Calculated properties

HOAc on an otherwise adsorbate-free Pd(111) facet, molecular adsorbate, areal density 0.95 nm⁻² | r2SCAN+rVV10 | length of the shortest adsorbate-to-surface O-Pd bond: 2.18 Å | largest Δr(C–O) upon adsorption: -0.042 Å | largest Δr(O–H) upon adsorption: 0.034 Å | largest adsorption-induced change in C-C bond length: -0.004 Å